First-principles data

Si(111) whose top-layer Si atoms each carry one H, etch step (*Si)SiF3 + HF(g) → *SiH + SiF4(g) (HF breaking the last Si-Si back bond; once the site has reacted with 2 HF), surface unit cell of 1.15 nm² / r2SCAN+rVV10 / Si-F separation at the saddle point (bond formed in the reaction): 1.90 Å / Si-H separation at the saddle point (bond formed in the reaction): 1.87 Å / r(F-H) at the TS, bond broken: 1.16 Å / Si···Si separation in the transition state, a bond that is broken: 2.68 Å / lower bound on the imaginary frequency of the transition state: 993 1/cm